First-principles data

According to PBE0-D3(BJ)/SMD//B3LYP-D4, the reaction in which Cl₂ in water oxidizes the gallium–phosphorus bond of the GaP model cluster Ga(OH)₂(H₂O)-PH₂ (microsolvated by 3 additional H2O, c(etchant) = 1 mol/L, oxidation in multiple steps) (remark: this method missed its lab check; the change with temperature is unreliable; rough, as its top isn't a saddle; the metal has fewer neighbors than in many solids, so may react far more easily than its film; the metal may hold too few waters; ωB97M-V's barriers on metals are below measured ones) has a log10 of the Eyring rate per bond in s⁻¹ (80 °C, 1 mol/L of etchant) of 11.8.
At the DD-r²SCAN level, an iron-for-zirconium substitution in monoclinic zirconia in P2₁/c (net magnetization 5 μB (q = +1), 4 μB (q = 0)) (remark: the spin is unsure) shows a transition level above valence band (+1/0) of 1.18 eV and a transition level below conduction band (+1/0) of 4.83 eV.